Simulation summary

Q: What does r2SCAN meta-GGA give for ordered ZnSe₀.₅S₀.₅ (P-4m2, no. 115)?
A: The formation enthalpy is -0.91 eV/atom.

Q: What does r2SCAN meta-GGA give for Zr2BS (P63/mmc) (no spin)?
A: The formation enthalpy is -1.38 eV/atom.